Calculated properties

Q: What does r²SCAN+rVV10 give for K2ThCl6 in P-3, No. 147?
A: The volumetric mass density is 3.32 g/cm³, the energy above the lowest-energy combination of other phases is -1 meV per atom and the cohesive energy (E_coh) is 4.25 eV atom⁻¹.

Task: estimate the DFT (PBE) result for WSe2 in P6_3/mmc, No. 194.
Answer: volumetric mass density 7.79 g/cm³, energy above the lowest-energy combination of other phases -561 meV per atom and cohesive energy (E_coh) 5.11 eV atom⁻¹
As measured, it has a density of 9.2 g/cm³ (hexagonal, 298 K) and a cohesive energy of 5.13 eV per atom (heats of formation).

Task: estimate the PBE0 result for NdBO3 in P-1.
Answer: volumetric mass density 5.43 g/cm³ and energy above the lowest-energy combination of other phases 13 meV per atom

Q: What does DFT (PBE) give for W7Ir11Zn2 in Pmm2, No. 25?
A: The volumetric mass density is 19.67 g/cm³, the cohesive energy (E_coh) is 7.35 eV atom⁻¹ and the DOS(EF) is 0.62 per eV per atom.

Q: What does r²SCAN+rVV10 give for CaSnBr4 in P21/m?
A: The volumetric mass density is 4.57 g/cm³ and the cohesive energy (E_coh) is 3.47 eV atom⁻¹.

Task: estimate the r2SCAN meta-GGA result for Cr3MnB2 in Fmm2.
Answer: volumetric mass density 6.90 g/cm³, energy above the lowest-energy combination of other phases 64 meV per atom, cohesive energy (E_coh) 4.58 eV atom⁻¹ and DOS(EF) 0.58 per eV per atom

Task: estimate the r2SCAN meta-GGA result for CaPt3S4 in Pm-3n, No. 223.
Answer: volumetric mass density 8.58 g/cm³, energy above the lowest-energy combination of other phases 71 meV per atom and cohesive energy (E_coh) 4.82 eV atom⁻¹

Q: What does r2SCAN meta-GGA give for CaCO3 in C2/c, No. 15?
A: The volumetric mass density is 2.68 g/cm³ and the cohesive energy (E_coh) is 6.06 eV atom⁻¹.
When CaCO3 (R-3c) is measured, the cohesive energy is 2850 kJ/mol, or 5.908 eV per atom (standard enthalpy of atomisation). When CaCO3 (calcite, R-3c) is measured, the density is 2.71 g/cm³ (298 K).

Task: estimate the r²SCAN+rVV10 result for TlMn3AlO8 in R-3m, No. 166.
Answer: volumetric mass density 4.70 g/cm³ and cohesive energy (E_coh) 5.17 eV atom⁻¹

Q: What does r²SCAN+rVV10 give for LiOH·H2O in Cm?
A: The volumetric mass density is 1.57 g/cm³, the energy above the lowest-energy combination of other phases is 74 meV per atom and the cohesive energy (E_coh) is 3.70 eV atom⁻¹.
Measurements on LiOH(H2O) (monoclinic, C2/m) find a density of 1.51 g/cm³.

Q: What does r2SCAN meta-GGA give for Th2Be2C in R-3m?
A: The volumetric mass density is 8.93 g/cm³, the energy above the lowest-energy combination of other phases is 150 meV per atom, the cohesive energy (E_coh) is 5.52 eV atom⁻¹ and the DOS(EF) is 0.90 per eV per atom.

Q: What does r2SCAN meta-GGA give for GdAgAu in Imm2, No. 44?
A: The volumetric mass density is 11.62 g/cm³, the cohesive energy (E_coh) is 3.99 eV atom⁻¹ and the DOS(EF) is 0.62 per eV per atom.

Q: What does r²SCAN+rVV10 give for LiTaNb2Se6 in P6322?
A: The volumetric mass density is 6.73 g/cm³, the energy above the lowest-energy combination of other phases is -15 meV per atom, the cohesive energy (E_coh) is 5.07 eV atom⁻¹ and the DOS(EF) is 0.54 per eV per atom.

Q: What does r²SCAN+U give for ZnCo4SiO8 in Imm2?
A: The volumetric mass density is 5.62 g/cm³.

Task: estimate the r2SCAN meta-GGA result for YbIrSb in Pnma.
Answer: volumetric mass density 12.82 g/cm³, energy above the lowest-energy combination of other phases -19 meV per atom, cohesive energy (E_coh) 4.77 eV atom⁻¹ and DOS(EF) 1.47 per eV per atom

Task: estimate the r²SCAN+rVV10 result for Rb4PdC16Br6 in Cm, No. 8.
Answer: volumetric mass density 3.55 g/cm³ and cohesive energy (E_coh) 5.79 eV atom⁻¹

Q: What does r2SCAN meta-GGA give for ScCo3C in Pm-3m, No. 221 (spin-restricted)?
A: The volumetric mass density is 7.21 g/cm³, the cohesive energy (E_coh) is 5.30 eV atom⁻¹ and the DOS(EF) is 0.263 per eV per atom.

Task: estimate the DFT (PBE) result for CrOs in P-3m1, No. 164 (spin-restricted).
Answer: volumetric mass density 15.13 g/cm³, cohesive energy (E_coh) 6.08 eV atom⁻¹ and DOS(EF) 1.01 per eV per atom

Task: estimate the r²SCAN+U result for Co2SiO4 in I-42d, No. 122.
Answer: volumetric mass density 4.32 g/cm³ and energy above the lowest-energy combination of other phases 9 meV per atom
Measurements on Co2SiO4 (Pnma) find a density of 4.63 g/cm³.

Q: What does r²SCAN+rVV10 give for TiVF6 in R-3, No. 148?
A: The volumetric mass density is 3.48 g/cm³, the energy above the lowest-energy combination of other phases is -43 meV per atom and the cohesive energy (E_coh) is 5.43 eV atom⁻¹.

Task: estimate the r2SCAN meta-GGA result for GdNiAs in P6_3/mmc, No. 194.
Answer: volumetric mass density 8.67 g/cm³, energy above the lowest-energy combination of other phases 27 meV per atom, cohesive energy (E_coh) 4.99 eV atom⁻¹ and DOS(EF) 0.35 per eV per atom

Task: estimate the r2SCAN meta-GGA result for Li2YScO4 in P2_1/m, No. 11.
Answer: volumetric mass density 3.89 g/cm³, energy above the lowest-energy combination of other phases 38 meV per atom and cohesive energy (E_coh) 6.01 eV atom⁻¹

Q: What does r2SCAN meta-GGA give for Mg2RhSe4 in Imma, No. 74?
A: The volumetric mass density is 4.95 g/cm³, the energy above the lowest-energy combination of other phases is 177 meV per atom, the cohesive energy (E_coh) is 3.60 eV atom⁻¹ and the DOS(EF) is 0.23 per eV per atom.

Task: estimate the r²SCAN+U result for Mg4Ni3O5(OH)2F2 in P3m1, No. 156.
Answer: volumetric mass density 4.06 g/cm³, energy above the lowest-energy combination of other phases 45 meV per atom and DOS(EF) 0.07 per eV per atom

Task: estimate the r²SCAN+rVV10 result for Tl3As2Cl9 in P-1, No. 2 (spin-restricted).
Answer: volumetric mass density 4.46 g/cm³ and cohesive energy (E_coh) 2.78 eV atom⁻¹

Q: What does r²SCAN+rVV10 give for Na2MnCl4 in Pbam, No. 55?
A: The volumetric mass density is 2.62 g/cm³, the energy above the lowest-energy combination of other phases is 3 meV per atom and the cohesive energy (E_coh) is 3.51 eV atom⁻¹.
Experiment gives it a density of 2.53 g/cm³ (Sr2PbO4 type, single crystal, flotation in toluene).

Q: What does r2SCAN meta-GGA give for K2AgFeF6 in Fm-3m, No. 225?
A: The volumetric mass density is 3.76 g/cm³ and the cohesive energy (E_coh) is 3.99 eV atom⁻¹.

Task: estimate the r2SCAN meta-GGA result for LaPdTl in P-62m, No. 189.
Answer: volumetric mass density 10.11 g/cm³, energy above the lowest-energy combination of other phases -33 meV per atom, cohesive energy (E_coh) 4.12 eV atom⁻¹ and DOS(EF) 0.75 per eV per atom

Task: estimate the HSE06 hybrid DFT result for CsMo3Se3 in P6_3/m, No. 176.
Answer: volumetric mass density 5.89 g/cm³
In the lab, it shows a density of 6.15 g/cm³ (X-ray density).

Q: What does r2SCAN meta-GGA give for ordered K2Mg0.5Zn0.5Sn in C2/m, No. 12?
A: The volumetric mass density is 2.71 g/cm³, the energy above the lowest-energy combination of other phases is -2 meV per atom and the cohesive energy (E_coh) is 1.89 eV atom⁻¹.

Task: estimate the r2SCAN meta-GGA result for Hf2RhAuSn2 in P-4m2, No. 115.
Answer: volumetric mass density 11.54 g/cm³ and cohesive energy (E_coh) 5.42 eV atom⁻¹

Q: What does r²SCAN+rVV10 give for In3SbSeS2 in Pmm2, No. 25?
A: The volumetric mass density is 4.75 g/cm³, the energy above the lowest-energy combination of other phases is 106 meV per atom and the cohesive energy (E_coh) is 3.29 eV atom⁻¹.